DFT results

At the r2SCAN on r2SCAN+rVV10 geometries level, a surface Ti atom (bonded to 5 O, and to O of the adsorbate; 1.5 Å below the adsorbate-free surface's top heavy atom) beside the adsorbed product of the step O-Ti(OtBu)3* + H2O → O-Ti(OH)(OtBu)2* + tBuOH (earlier: Ti(OtBu)4 binds at O-H and loses OtBu as tBuOH) on (001)-oriented anatase TiO2 after surface hydroxylation (4.7 × 10¹⁴ terminal OH groups/cm²) (areal coverage of 0.78 per square nanometer) (remark: the real surface's full reconstruction is left out; the product may have lower forms) shows a ground-state Bader charge of Ti of 2.32 e and a Ti Bader charge (core-hole state, incl. hole charge) of 2.11 e. At the DFT (r2SCAN) level, amorphous AlN with one added Ti atom (in the 0 charge state, mean over the most stable site of each cell) (remark: a learned potential made the glass) shows a Bader charge of Ti of 1.43 e and a total spin magnetic moment of 1.3 Bohr magnetons.